DFT results

Formula	Space group	Case	Theory	Result
MgZr2Ir3	P4/mmm	Pt substituting for Ir (next to 6 Ir, 4 Mg and 4 Zr), 1 in 12	DFT-LDA	near-Fermi-level density of states (DOS, window half-width ≈ 0.4 eV) 0.547 states/eV per atom
Fe3Pt4Ni5	P-4m2	-	r2SCAN meta-GGA	near-Fermi-level density of states (DOS, window half-width ≈ 0.4 eV) 0.642 states/eV per atom; spin polarization P close to the Fermi level -58.30 %; largest local spin magnetic moment μ_spin 3.421 μ_B
Ag2Te2S	C2/m	-	HSE06 hybrid DFT	near-Fermi-level density of states (DOS, window half-width ≈ 0.4 eV) 0.340 states/eV per atom
CuNiCaSi2	I-4m2	neutral Ni vacancy (V_Ni), 25-atom cell	HSE06 hybrid DFT	near-Fermi-level density of states (DOS, window half-width ≈ 0.4 eV) 0.367 states/eV per atom